Relaxed structures from a DFT study of interstitial Li at the P core of the 30° Shockley partial in GaP (F-43m)

They can include metastable forms and reference structures, such as a clean host or a free molecule. Learned potentials proposed many of the starting structures, and made any amorphous part.

The defect in the dipole's cell (Ga288LiP288, charge -1), relaxed in r2SCAN:
577
Lattice="20.6184 -18.908 0.9328 19.5518 18.908 -0.8187 0 0 15.4207" pbc="T T T"
P 12.022 9.057 -0.342
Ga 27.628 9.859 -0.277
P 16.536 5.894 -0.174
Ga 25.445 6.685 -0.195
P 18.745 9.036 -0.154
P 25.418 9.041 -0.199
Ga 14.272 9.831 -0.221
P 14.288 12.194 -0.195
P 21.072 2.744 -0.066
Ga 16.591 3.533 -0.11
Ga 23.288 3.535 -0.091
P 23.227 5.893 -0.143
Ga 18.768 6.675 -0.142
Ga 20.974 9.821 -0.148
P 20.979 12.181 -0.114
Ga 16.533 12.972 -0.122
Ga 23.205 12.972 -0.143
P 23.238 15.33 -0.068
Ga 14.522 0.38 0.034
Ga 21.178 0.386 0.045
P 16.59 15.332 -0.037
Ga 18.834 16.13 -0.009
P 12.338 -0.413 0.106
Ga 25.825 -2.744 0.23
Ga 12.435 -2.768 0.251
P 28.169 -6.668 0.39
Ga 10.291 -5.929 0.417
P 10.258 -3.598 0.404
P 30.425 -3.447 0.39
Ga 30.41 -5.832 0.483
P 8.072 -6.71 0.571
Ga 5.908 -2.77 0.7
Ga 32.694 -2.7 0.83
P 6.015 -0.404 0.886
Ga 3.836 0.379 0.913
P 39.623 -0.41 1.08
Ga 37.428 0.395 1.13
P 32.864 -0.355 1.232
P 4.053 2.748 1.173
Ga 6.32 3.458 1.308
Ga 33.163 3.605 1.444
P 6.375 5.891 1.361
P 33.201 5.953 1.476
Ga 8.668 6.679 1.532
P 30.952 2.888 1.61
Ga 28.761 6.743 1.609
P 28.743 9.087 1.628
Ga 10.903 9.866 1.566
P 10.99 2.683 1.662
Ga 13.21 3.516 1.74
P 13.168 5.888 1.668
P 26.562 5.908 1.723
Ga 15.408 6.678 1.74
P 15.39 9.041 1.72
Ga 24.305 9.82 1.738
P 9.078 -0.542 1.786
P 17.721 2.746 1.839
P 24.407 2.75 1.839
Ga 19.945 3.529 1.849
Ga 26.616 3.546 1.777
P 19.886 5.888 1.793
Ga 22.11 6.674 1.784
P 22.083 9.031 1.776
Ga 17.628 9.823 1.771
P 17.642 12.185 1.807
P 24.299 12.173 1.771
Ga 19.876 12.972 1.824
P 28.885 -0.39 1.882
Ga 24.534 0.391 1.936
P 19.926 15.333 1.907
Ga 22.16 16.131 1.887
P 15.618 -0.397 2.003
P 22.324 -0.403 1.971
Ga 11.167 0.322 2.027
Ga 17.833 0.387 1.975
P 18.008 -16.143 2.127
Ga 20.233 -15.348 2.1
P 20.233 -3.543 2.103
Ga 15.75 -2.754 2.117
Ga 22.454 -2.76 2.108
P 20.295 -12.985 2.171
Ga 15.863 -12.179 2.222
Ga 22.522 -12.195 2.189
P 15.868 -9.824 2.241
P 22.549 -9.834 2.208
Ga 18.086 -9.041 2.203
P 18.066 -6.684 2.182
P 24.779 -6.689 2.222
Ga 13.598 -5.898 2.247
Ga 20.287 -5.901 2.171
P 13.544 -3.543 2.192
P 26.973 -3.535 2.198
Ga 29.204 -2.707 2.24
Ga 30.937 0.631 2.242
Ga 24.78 -9.05 2.256
Ga 27.014 -5.895 2.292
P 29.283 -9.856 2.397
Ga 11.41 -9.035 2.352
P 11.383 -6.68 2.358
P 31.535 -6.663 2.446
Ga 9.162 -2.763 2.352
Ga 6.962 -5.942 2.521
P 6.976 -3.604 2.59
Ga 33.789 -5.908 2.656
P 33.837 -3.547 2.739
Ga 36.105 -2.778 2.832
Ga 7.261 0.351 2.845
P 2.757 -0.406 2.858
Ga 0.554 0.394 2.918
P 36.329 -0.419 3.038
Ga 34.139 0.362 3.131
P 7.486 2.709 3.225
P 34.247 2.752 3.327
Ga 32.094 6.735 3.416
Ga 9.768 3.438 3.498
Ga 29.886 3.703 3.547
P 9.781 5.836 3.477
P 29.858 6.025 3.537
P 12.019 9.047 3.517
Ga 12.019 6.667 3.568
Ga 14.264 9.831 3.636
Ga 27.635 9.843 3.579
P 14.354 2.736 3.705
P 27.728 2.76 3.697
Ga 16.586 3.526 3.749
P 16.531 5.888 3.683
P 23.231 5.892 3.709
Ga 18.764 6.672 3.714
Ga 25.449 6.687 3.657
P 18.743 9.033 3.701
P 25.419 9.042 3.655
Ga 20.973 9.82 3.708
P 14.281 12.198 3.663
P 20.981 12.18 3.743
Ga 16.526 12.973 3.737
Ga 23.208 12.97 3.716
Ga 27.801 0.378 3.825
P 21.075 2.744 3.784
Ga 23.289 3.533 3.761
P 16.578 15.334 3.827
P 23.248 15.331 3.795
Ga 18.821 16.131 3.848
P 18.994 -0.401 3.895
P 25.607 -0.404 3.901
Ga 14.474 0.377 3.927
Ga 21.201 0.386 3.884
P 21.333 -16.142 4.021
Ga 23.573 -15.355 4.042
P 16.893 -3.545 4.039
Ga 19.104 -2.758 4.017
P 12.252 -0.417 4.029
Ga 16.903 -15.349 4.07
P 16.962 -12.985 4.133
P 23.638 -12.988 4.116
Ga 19.183 -12.196 4.106
P 19.2 -9.834 4.127
Ga 21.425 -9.048 4.132
P 21.412 -6.689 4.107
Ga 16.946 -5.902 4.106
Ga 23.641 -5.908 4.135
P 23.589 -3.55 4.058
Ga 12.427 -2.769 4.13
Ga 25.816 -2.753 4.092
Ga 25.867 -12.192 4.224
P 12.54 -9.829 4.247
P 25.918 -9.83 4.196
Ga 14.754 -9.042 4.175
P 14.732 -6.69 4.156
P 28.172 -6.665 4.245
P 30.438 -3.443 4.24
Ga 28.163 -9.042 4.303
Ga 10.268 -5.894 4.308
Ga 30.414 -5.83 4.336
P 10.219 -3.528 4.322
P 8.066 -6.718 4.43
Ga 5.927 -2.793 4.558
Ga 32.728 -2.731 4.672
P 6.106 -0.426 4.748
Ga 31.003 0.628 4.722
Ga 3.901 0.39 4.795
P 39.586 -0.407 4.937
Ga 37.384 0.396 5.005
P 4.078 2.759 5.03
P 33.05 -0.411 5.076
Ga 6.337 3.532 5.119
P 6.394 5.901 5.197
Ga 33.183 3.61 5.273
P 33.208 5.956 5.322
P 30.986 2.873 5.425
Ga 8.647 6.666 5.362
Ga 10.897 9.865 5.418
P 10.939 2.665 5.513
P 13.153 5.871 5.52
Ga 28.756 6.741 5.491
P 28.744 9.081 5.495
Ga 13.189 3.496 5.598
Ga 26.607 3.547 5.612
P 19.89 5.889 5.646
P 26.557 5.907 5.579
Ga 15.395 6.666 5.595
Ga 22.113 6.672 5.637
P 15.384 9.032 5.573
P 22.082 9.029 5.631
Ga 17.623 9.816 5.626
Ga 24.304 9.812 5.595
P 24.293 12.165 5.632
P 29.061 -0.339 5.728
P 17.733 2.746 5.69
P 24.4 2.748 5.694
Ga 19.953 3.53 5.702
P 17.639 12.177 5.659
Ga 19.872 12.968 5.678
Ga 22.149 16.131 5.739
P 15.686 -0.408 5.82
P 22.304 -0.406 5.834
Ga 17.882 0.388 5.807
Ga 24.503 0.389 5.813
P 19.919 15.329 5.757
P 17.996 -16.142 5.985
Ga 20.224 -15.347 5.958
P 20.291 -12.984 6.027
Ga 22.522 -12.194 6.045
P 18.067 -6.686 6.036
Ga 20.287 -5.903 6.026
P 13.581 -3.572 6.027
P 20.231 -3.546 5.957
Ga 15.779 -2.766 5.962
Ga 22.451 -2.762 5.964
Ga 11.17 0.338 6.021
Ga 15.868 -12.178 6.073
P 15.87 -9.824 6.094
P 22.55 -9.831 6.063
Ga 18.088 -9.042 6.057
Ga 24.785 -9.047 6.116
P 24.785 -6.683 6.078
Ga 13.618 -5.926 6.092
Ga 27.023 -5.882 6.146
P 26.994 -3.517 6.051
Ga 29.232 -2.675 6.088
Ga 11.423 -9.081 6.187
P 11.414 -6.741 6.177
P 29.282 -9.861 6.252
P 31.531 -6.663 6.302
Ga 6.959 -5.967 6.384
Ga 9.167 -2.893 6.364
Ga 33.783 -5.907 6.52
P 6.953 -3.624 6.472
P 33.823 -3.544 6.616
Ga 36.085 -2.765 6.696
P 2.737 -0.404 6.689
Ga 0.544 0.399 6.748
Ga 7.07 0.381 6.763
P 36.258 -0.401 6.923
Ga 34.051 0.424 7.047
P 9.163 -0.607 7.081
P 7.46 2.723 7.057
P 34.231 2.789 7.192
P 9.769 5.839 7.321
Ga 32.094 6.715 7.271
Ga 9.759 3.446 7.365
Ga 29.891 3.593 7.383
P 29.874 5.949 7.385
Ga 12.012 6.663 7.418
P 12.016 9.044 7.368
Ga 27.627 9.834 7.437
P 27.708 2.774 7.543
P 16.538 5.894 7.535
Ga 25.444 6.676 7.515
P 25.415 9.031 7.512
Ga 14.262 9.823 7.489
P 14.284 12.189 7.515
Ga 27.875 0.422 7.62
P 14.376 2.737 7.553
P 21.076 2.743 7.642
Ga 16.599 3.535 7.598
Ga 23.29 3.533 7.618
P 23.227 5.89 7.566
Ga 18.769 6.675 7.567
P 18.743 9.033 7.556
Ga 20.972 9.817 7.563
P 20.972 12.176 7.599
Ga 16.527 12.969 7.588
Ga 23.196 12.962 7.574
P 25.662 -0.392 7.729
Ga 14.628 0.386 7.747
Ga 21.193 0.385 7.749
P 16.582 15.329 7.672
P 23.215 15.319 7.651
Ga 18.822 16.13 7.699
P 12.474 -0.45 7.827
P 18.989 -0.401 7.759
P 21.333 -16.14 7.873
Ga 16.899 -15.343 7.931
Ga 23.575 -15.35 7.891
P 16.898 -3.55 7.898
P 23.595 -3.543 7.911
Ga 19.108 -2.759 7.874
Ga 25.824 -2.744 7.939
P 16.959 -12.98 7.991
P 23.642 -12.985 7.969
Ga 19.181 -12.193 7.961
Ga 25.885 -12.211 8.046
P 19.2 -9.831 7.983
Ga 14.753 -9.054 8.032
Ga 21.426 -9.046 7.986
P 14.735 -6.701 8.016
P 21.414 -6.686 7.962
Ga 16.947 -5.907 7.963
Ga 23.644 -5.903 7.989
Ga 12.495 -2.818 7.971
P 12.538 -9.846 8.106
P 25.917 -9.84 8.055
P 28.167 -6.667 8.101
Ga 10.324 -6.064 8.146
P 30.424 -3.446 8.1
Ga 28.158 -9.045 8.152
Ga 30.408 -5.831 8.192
P 10.349 -3.753 8.153
P 8.074 -6.736 8.287
Ga 5.875 -2.789 8.422
Ga 32.693 -2.699 8.539
P 5.921 -0.42 8.624
Ga 3.768 0.404 8.669
P 39.604 -0.409 8.776
Ga 37.414 0.397 8.831
P 32.864 -0.353 8.941
P 4.059 2.762 8.889
Ga 6.338 3.506 8.981
P 6.394 5.883 9.049
Ga 33.163 3.605 9.155
P 33.2 5.952 9.189
Ga 8.644 6.662 9.208
P 10.991 2.684 9.346
P 30.951 2.888 9.321
Ga 28.76 6.73 9.321
P 28.748 9.071 9.341
Ga 10.897 9.863 9.268
P 9.226 -0.623 9.362
Ga 13.218 3.519 9.446
P 13.17 5.887 9.366
P 26.561 5.901 9.435
Ga 15.407 6.676 9.448
P 15.388 9.039 9.428
Ga 24.307 9.817 9.449
P 17.734 2.748 9.546
Ga 26.615 3.541 9.488
P 19.891 5.891 9.502
Ga 22.114 6.675 9.494
P 22.085 9.032 9.486
Ga 17.625 9.82 9.481
P 17.635 12.181 9.517
P 24.302 12.171 9.482
Ga 19.867 12.968 9.536
P 28.884 -0.389 9.594
Ga 24.534 0.389 9.648
P 24.406 2.748 9.551
Ga 19.954 3.533 9.557
P 19.906 15.327 9.617
Ga 22.132 16.127 9.601
P 15.698 -0.406 9.704
P 22.324 -0.403 9.685
Ga 11.325 0.347 9.698
Ga 17.889 0.391 9.682
P 18.001 -16.141 9.837
Ga 20.225 -15.344 9.81
P 20.234 -3.543 9.815
Ga 15.791 -2.765 9.824
Ga 22.455 -2.759 9.819
P 20.29 -12.982 9.881
Ga 15.862 -12.181 9.933
Ga 22.52 -12.195 9.893
P 22.547 -9.833 9.919
Ga 18.086 -9.042 9.914
P 18.067 -6.685 9.895
P 24.777 -6.689 9.935
Ga 20.288 -5.901 9.882
P 13.597 -3.578 9.901
P 26.97 -3.533 9.909
Ga 29.203 -2.706 9.95
P 15.867 -9.826 9.954
Ga 24.781 -9.051 9.964
Ga 13.625 -5.933 9.953
Ga 27.011 -5.892 10
Ga 9.217 -2.914 10.03
Ga 30.937 0.63 9.954
P 29.281 -9.864 10.103
Ga 11.432 -9.103 10.061
P 11.431 -6.771 10.068
P 31.533 -6.665 10.154
Ga 6.969 -5.949 10.234
P 6.982 -3.603 10.298
Ga 33.786 -5.909 10.365
P 33.834 -3.548 10.449
Ga 36.1 -2.777 10.542
Ga 7.24 0.306 10.502
P 2.673 -0.411 10.569
Ga 0.495 0.4 10.626
P 36.326 -0.418 10.747
Ga 34.137 0.363 10.842
P 7.523 2.668 10.888
P 34.244 2.754 11.041
Ga 32.098 6.727 11.138
Ga 9.799 3.424 11.216
P 9.793 5.827 11.151
P 12.021 9.048 11.221
Ga 29.886 3.7 11.26
P 29.859 6.022 11.252
Ga 12.028 6.669 11.265
Ga 14.265 9.831 11.344
Ga 27.635 9.839 11.288
P 14.372 2.741 11.407
P 27.727 2.759 11.409
P 16.538 5.893 11.39
P 23.232 5.892 11.421
Ga 18.769 6.675 11.423
Ga 25.449 6.685 11.368
P 18.745 9.034 11.411
P 25.42 9.04 11.366
Ga 20.974 9.82 11.418
P 14.279 12.198 11.372
Ga 16.524 12.972 11.448
Ga 23.204 12.969 11.424
Ga 27.8 0.377 11.538
P 21.076 2.745 11.497
Ga 16.597 3.532 11.454
Ga 23.289 3.533 11.473
P 20.979 12.178 11.451
P 16.572 15.333 11.538
P 23.239 15.325 11.493
P 19.001 -0.399 11.623
P 25.605 -0.403 11.615
Ga 14.548 0.381 11.598
Ga 21.206 0.388 11.603
Ga 18.812 16.13 11.561
P 21.322 -16.14 11.731
Ga 23.566 -15.351 11.747
Ga 19.11 -2.757 11.733
P 12.364 -0.427 11.668
Ga 16.899 -15.347 11.782
P 16.959 -12.983 11.847
P 23.631 -12.986 11.827
Ga 19.179 -12.194 11.816
P 19.197 -9.832 11.84
Ga 21.422 -9.046 11.841
P 21.41 -6.687 11.82
Ga 16.95 -5.902 11.823
Ga 23.639 -5.906 11.845
P 16.901 -3.546 11.762
P 23.587 -3.548 11.771
Ga 12.461 -2.788 11.809
Ga 25.815 -2.753 11.804
Ga 25.865 -12.202 11.862
P 25.917 -9.837 11.909
Ga 14.757 -9.046 11.893
P 14.738 -6.694 11.881
P 12.546 -9.841 11.98
Ga 28.159 -9.037 11.996
P 28.17 -6.662 11.953
Ga 10.304 -5.967 11.982
Ga 30.413 -5.829 12.043
P 10.287 -3.631 11.972
P 30.438 -3.443 11.95
P 8.078 -6.723 12.137
Ga 5.908 -2.772 12.263
Ga 32.729 -2.731 12.383
P 6.02 -0.413 12.415
Ga 31.005 0.627 12.435
Ga 3.841 0.376 12.475
P 39.566 -0.408 12.657
Ga 37.371 0.396 12.721
P 4.066 2.746 12.732
P 33.052 -0.411 12.789
Ga 6.348 3.434 12.794
P 6.394 5.878 12.873
Ga 33.183 3.611 12.991
P 33.208 5.957 13.046
Ga 8.686 6.707 13.005
P 30.987 2.872 13.138
Ga 10.908 9.872 13.12
P 9.082 -0.56 13.202
P 10.992 2.672 13.203
P 13.17 5.884 13.219
Ga 28.756 6.747 13.203
P 28.744 9.088 13.208
Ga 13.212 3.511 13.304
Ga 26.606 3.549 13.325
P 26.557 5.909 13.291
Ga 15.409 6.676 13.302
Ga 22.114 6.675 13.348
P 15.39 9.04 13.282
P 22.085 9.033 13.341
Ga 17.628 9.82 13.336
Ga 24.307 9.821 13.304
P 24.303 12.175 13.335
P 29.062 -0.34 13.44
P 17.731 2.748 13.403
P 24.4 2.749 13.407
Ga 19.952 3.531 13.414
P 19.891 5.89 13.358
P 17.642 12.18 13.369
Ga 19.874 12.969 13.388
Ga 22.153 16.128 13.445
P 15.663 -0.399 13.548
Ga 17.865 0.39 13.53
Ga 24.502 0.39 13.528
P 19.922 15.329 13.466
P 22.301 -0.405 13.555
Ga 11.17 0.307 13.575
P 17.992 -16.142 13.697
Ga 20.22 -15.345 13.669
P 20.287 -12.982 13.738
Ga 20.284 -5.901 13.741
P 13.568 -3.553 13.749
P 20.229 -3.543 13.677
Ga 15.768 -2.758 13.677
Ga 22.449 -2.76 13.679
Ga 15.867 -12.175 13.789
Ga 22.515 -12.19 13.751
P 15.868 -9.821 13.814
P 22.548 -9.829 13.773
Ga 18.086 -9.039 13.772
Ga 24.781 -9.044 13.818
P 18.064 -6.683 13.755
P 24.785 -6.681 13.788
Ga 13.611 -5.908 13.807
P 26.994 -3.517 13.762
Ga 29.232 -2.675 13.799
Ga 11.421 -9.063 13.913
P 11.407 -6.721 13.908
Ga 27.023 -5.883 13.855
Ga 9.175 -2.769 13.902
P 29.286 -9.84 13.953
P 31.533 -6.659 14.011
Ga 6.967 -5.934 14.085
Ga 33.786 -5.904 14.23
P 6.978 -3.595 14.155
P 33.825 -3.542 14.328
Ga 36.087 -2.765 14.41
P 2.725 -0.41 14.394
Ga 7.29 0.246 14.422
Ga 0.54 0.397 14.462
P 36.261 -0.402 14.644
Ga 34.053 0.421 14.763
P 7.509 2.651 14.796
Li 7.531 5.046 14.832
P 34.234 2.786 14.906
P 9.809 5.852 15.026
Ga 32.089 6.732 14.991
Ga 9.836 3.4 15.083
Ga 29.892 3.598 15.095
P 29.874 5.955 15.097
Ga 12.068 6.686 15.128
Ga 27.877 0.424 15.331
P 14.367 2.741 15.266
P 27.709 2.776 15.254
P 25.664 -0.392 15.441
P 18.967 -0.399 15.483
P 21.335 -16.141 15.58
Ga 23.579 -15.355 15.595
Ga 16.901 -15.344 15.644
P 16.88 -3.54 15.618
P 23.596 -3.543 15.623
Ga 19.094 -2.756 15.59
P 16.961 -12.981 15.704
P 23.631 -12.989 15.676
Ga 19.182 -12.193 15.674
Ga 25.854 -12.191 15.743
P 19.201 -9.832 15.695
Ga 14.746 -9.038 15.748
Ga 21.426 -9.045 15.698
P 14.721 -6.683 15.736
P 21.415 -6.686 15.674
Ga 16.937 -5.898 15.679
Ga 23.645 -5.902 15.699
P 12.529 -9.822 15.833
P 25.917 -9.832 15.759
Ga 28.161 -9.045 15.863
